DFT results

Compound	Space group	Case	Method	Remark	Axial ⁹¹Zr hyperfine coupling b (A∥ = a + 2b) [MHz]
monoclinic ZrO2	#14	complex of a F interstitial defect and a substitutional Cl impurity at the O site, charge +1, spin 1/2, on the O site with 3 Zr at a mean 2.09 Å, about C1 symmetry, nucleus: Zr with 7 O at 2.06 to 2.26 Å, 2.26 Å from the atom with the most spin	PBEsol on HSE06 geometries	this charge is never the stable one; the isotropic part lacks core polarization	0.31
ordered Hf0.5Zr0.5O2	#7	complex of a H interstitial defect and a substitutional Y impurity at the Zr site, polar orthorhombic phase, Hf and Zr in alternate (001) planes, charge -1, spin 1/2, about C1 symmetry, nucleus: Zr with 7 O at 2.11 to 2.28 Å and 1 H at 2.50 Å, with the most spin	hybrid DFT (HSE06)	hardly checked against measurements for such a metal; this charge is never the stable one; the orbital term is left out, and may be large; the isotropic part lacks core polarization	-18.5
wurtzite AlN	P63mc	Zr on Al's site next to a vacancy of Al, charge +1, spin 3/2, about Cs symmetry, nucleus: Zr with 5 N at 1.96 to 2.93 Å, part of the defect, 4.45 Å from the atom with the most spin	r2SCAN on HSE06 geometries	the ground state is unsure; the isotropic part lacks core polarization; in a test radical the isotropic part was over 25% off the all-electron value	-0.46